With PBE+U, we obtain for Ca₃InCoO₆ (R3̄c) a formation energy of -2.58 eV per atom.
Calculations on CuScF₂Br₂ (P4mm) with PET-MAD-S 1.6 (machine-learned potential) (remark: doubtful: it includes the strain energy of another functional's geometry) yield a formation energy of -2.35 eV per atom.